{"compound": "LaY2Sn", "space_group": "P4mm", "method": "r2SCAN", "bulk modulus B [GPa]": 49}
{"compound": "KF3", "space_group": "R-3m", "method": "PET-MAD-S 1.6 (machine-learned potential)", "bulk modulus B [GPa]": 29}
{"compound": "Cs2Be2Br5Cl", "space_group": "Cm", "method": "PBEsol", "bulk modulus B [GPa]": 9}
{"compound": "CdHgZn2S4", "space_group": "P3m1", "method": "PBEsol", "bulk modulus B [GPa]": 67}
{"compound": "Ga2Al3PAs4", "space_group": "R3m", "method": "PET-OMat-S (machine-learned potential)", "bulk modulus B [GPa]": 67}
{"compound": "BaZnGeSi2", "space_group": "I-4m2", "method": "PET-MAD-S 1.6 (machine-learned potential)", "bulk modulus B [GPa]": 62}
{"compound": "Al6N3PAs2", "space_group": "P31m", "method": "PET-OMAD-S (machine-learned potential)", "bulk modulus B [GPa]": 107}
{"compound": "Sr3SSe2", "space_group": "Immm", "method": "PBEsol", "bulk modulus B [GPa]": 48}
{"compound": "V6Mn4CoPd", "space_group": "I4/mmm", "method": "r2SCAN", "remark": "doubtful", "bulk modulus B [GPa]": 100}
{"compound": "NaYSeTe", "space_group": "R3m", "method": "vdW-DF-C09", "bulk modulus B [GPa]": 41}
{"compound": "La2AsSe", "space_group": "P4/mmm", "method": "HISS", "bulk modulus B [GPa]": 76}
{"compound": "Ag2InGaGeO6", "space_group": "C2", "method": "MACE-MPA-0+D3(BJ) (machine-learned potential)", "bulk modulus B [GPa]": 100}
{"compound": "MgY3N", "space_group": "Pmmm", "method": "PBEsol", "bulk modulus B [GPa]": 62}
{"compound": "CdPtAgAu5", "space_group": "Immm", "method": "PET-OMAD-S (machine-learned potential)", "bulk modulus B [GPa]": 159}
{"compound": "CdPd2Cu", "space_group": "Fm-3m", "method": "HSE06", "bulk modulus B [GPa]": 129}
{"compound": "ScCuSnS3", "space_group": "P21/m", "method": "r2SCAN", "bulk modulus B [GPa]": 49}
{"compound": "TiRu7", "space_group": "Fm-3m", "method": "HSEsol", "bulk modulus B [GPa]": 342}
{"compound": "Ga2BiAsO8", "space_group": "Cmmm", "method": "PBEsol", "bulk modulus B [GPa]": 182}
{"compound": "TiNb2RuN4", "space_group": "P-3m1", "method": "PBEsol", "bulk modulus B [GPa]": 320}
{"compound": "LuNiSiN", "space_group": "P4/nmm", "method": "PET-OMAD-S (machine-learned potential)", "bulk modulus B [GPa]": 147}
{"compound": "ScRhAu2", "space_group": "P4/mmm", "method": "PET-MAD-S 1.6 (machine-learned potential)", "bulk modulus B [GPa]": 138}
{"compound": "K6F4BrCl", "space_group": "C2/m", "method": "PBEsol", "bulk modulus B [GPa]": 22}
{"compound": "BaSrGa4O8", "space_group": "P-31m", "method": "MACE-MPA-0 (machine-learned potential)", "bulk modulus B [GPa]": 87}
{"compound": "SnGe4SiN8", "space_group": "R3m", "method": "PET-OMat-S (machine-learned potential)", "bulk modulus B [GPa]": 209}